First-principles data

| crystal | space group | system | method | remark | result |
|---|---|---|---|---|---|
| thallium copper hafnium sulfide (TlCuHfS3) | Cmcm | (110) slab, 7.1 Å film | r2SCAN+SOC | doubtful: it includes the strain energy of another functional's geometry | surface formation energy 0.5 J/m^2 |
| SnGe2 | Imma | - | HSE | - | density of states within about 0.2 eV of the Fermi energy 0.019 states/eV per atom |
| boron monoselenide | R3m | two-dimensional crystal, 1 layer | r2SCAN+D3(BJ) | - | E_form -0.2 eV/atom |
| ZrTi3Ge3Si5 | P2 | - | r²SCAN | - | cell parameter a 4.941 Å; b 8.519 Å; length of lattice vector c 5.020 Å |